r2SCAN+rVV10 predicts that a single Mo adatom on Cu(111) with Zn in a quarter of its top layer (remark: the added element's arrangement is assumed) has a shortest distance to an Cu atom at the transition state of the lowest-barrier hop of 2.47 Å, a height h at the TS of the most favorable hop, above the top atom of the clean surface of 1.97 Å, a net atomic charge from Bader analysis at the saddle of the easiest hop of 0.38 e and an abs(m_s) of the adatom from Hirshfeld partitioning, saddle point of the lowest-barrier hop of 4.19 μ_B.